Computed values

Au(111) under 1.5% of biaxial compression by r2SCAN+rVV10 → ε_d (surface-layer Au, E_F = 0) -3.74 eV